Ag incorporated on the C sublattice (Ag$_{C}$) in 3C-silicon carbide (F$\bar{4}$3m) (charge +3) was studied in DFT (PBEsol) (remark: from a small supercell, whose images affect the defect strongly), where its on-site force constant of Ag (in any direction) equals 12.4 eV/Å².